1. MoBr4 on the (110) surface of molybdenum precovered with 10.7 hydrogen atoms per nm², supercell area of 1.12 nm²: rev-vdW-DF2 (remark: this method missed its lab check on clean surfaces; it may split as it lands; an adsorbed state may be short-lived) change in adsorption energy from the clean surface (positive if weaker) 1.37 eV
2. Al(CH3)2 adsorbed on Al-terminated θ-CuAl2(001) precovered with 2.2 hexafluoroacetylacetonate groups per square nanometre, 1.83 nm² cell, hfac: hexafluoroacetylacetonate: r2SCAN+rVV10//rev-vdW-DF2 (remark: the same calculation in rev-vdW-DF2 missed its lab check on clean surfaces; the layer rearranges into a lower form than its reference; the layer has a lower arrangement that the search missed; the search may have missed a lower arrangement of the layer; the clean surface's cell may differ in width) change in adsorption energy from the clean surface (positive if weaker) -0.14 eV
3. Ru(CO)4 adsorbed on Ru(0001) precovered with 3.9 CO per nm², 1.02 nm² cell: RPBE//rev-vdW-DF2 (remark: the same calculation in rev-vdW-DF2 missed its lab check on clean surfaces; a ligand is bound by another atom than usual; an adsorbed state may be short-lived; it may split as it lands) change in adsorption energy from the clean surface (positive if weaker) 0.50 eV
4. CH3CH2I adsorbed on a (111) rhodium surface already carrying 1.9 ethylcyclopentadienyl ligands per square nanometer, supercell area of 1.57 nm²: RPBE//rev-vdW-DF2 (remark: the same calculation in rev-vdW-DF2 missed its lab check on clean surfaces; the clean surface's cell may differ in width) change in adsorption energy from the clean surface (positive if weaker) 0.20 eV
5. SiH2CH3* on Co/Si-terminated CoSi(100) bearing 1.3 pre-adsorbed N,N′-diisopropylacetamidinate (iPr-amd) ligands per nm², 1.56 nm² cell, iPr-amd: N,N'-diisopropylacetamidinate: RPBE//rev-vdW-DF2 (remark: the same calculation in rev-vdW-DF2 missed its lab check on clean surfaces; the clean surface's cell may differ in width) change in adsorption energy from the clean surface (positive if weaker) 0.22 eV
6. SiCl4 adsorbed on Si-terminated CoSi2(111) precovered with 5.4 Co per nm², 1.12 nm² cell: RPBE//rev-vdW-DF2 (remark: the same calculation in rev-vdW-DF2 missed its lab check on clean surfaces; it binds differently on the clean surface) change in adsorption energy from the clean surface (positive if weaker) -0.07 eV
7. Al(C2H5)3 adsorbed on Al/Rh-terminated RhAl(110) precovered with 9.9 F per nm², 1.01 nm² cell: r2SCAN+rVV10//rev-vdW-DF2 (remark: the same calculation in rev-vdW-DF2 missed its lab check on clean surfaces; the surface itself rearranges; the layer rearranges into a lower form than its reference; it may split as it lands; the layer has a lower arrangement that the search missed; the search may have missed a lower arrangement of the layer; may include a further rebuilding of the surface; it binds differently on the clean surface) change in adsorption energy from the clean surface (positive if weaker) -0.62 eV
8. CHOH on Ir(211) with 1.6 preadsorbed MeCp ligands per nm², supercell area of 1.82 nm²: r2SCAN+rVV10//rev-vdW-DF2 (remark: the same calculation in rev-vdW-DF2 missed its lab check on clean surfaces; the clean surface's cell may differ in width) change in adsorption energy from the clean surface (positive if weaker) -0.02 eV
9. Al(CH3)3 adsorbed on Al/Sc-terminated Al3Sc(111) precovered with 2.5 (MeCp) per nm², 2.03 nm² cell: rev-vdW-DF2 (remark: this method missed its lab check on clean surfaces; the surface itself rearranges; may include a further rebuilding of the surface; the clean surface's cell may differ in width; it binds differently on the clean surface) change in adsorption energy from the clean surface (positive if weaker) 0.43 eV
10. Ti(CH3CH(CH3)O)4 adsorbed on Si-terminated C54-TiSi2(111) precovered with 4.4 I per nm², 1.82 nm² cell: optB88-vdW//rev-vdW-DF2 (remark: the same calculation in rev-vdW-DF2 missed its lab check on clean surfaces; it binds differently on the clean surface) change in adsorption energy from the clean surface (positive if weaker) 1.12 eV
11. Ni(CH2CHCH2)Cp adsorbed on Ni/Si-terminated NiSi(111) precovered with 2.6 N(CH3)2 per nm², supercell area of 1.16 nm²: RPBE//rev-vdW-DF2 (remark: the same calculation in rev-vdW-DF2 missed its lab check on clean surfaces; it binds differently on the clean surface) change in adsorption energy from the clean surface (positive if weaker) 1.62 eV
12. Si2H6 adsorbed on Ru/Si-terminated CsCl-type RuSi(110) precovered with 12.3 F per nm², 0.97 nm² cell: RPBE//rev-vdW-DF2 (remark: the same calculation in rev-vdW-DF2 missed its lab check on clean surfaces; the surface itself rearranges; the layer rearranges into a lower form than its reference; an adsorbed state may be short-lived; it may split as it lands; an adsorbate has partly split; the layer has a lower arrangement that the search missed; may include a further rebuilding of the surface; it binds differently on the clean surface) change in adsorption energy from the clean surface (positive if weaker) 1.97 eV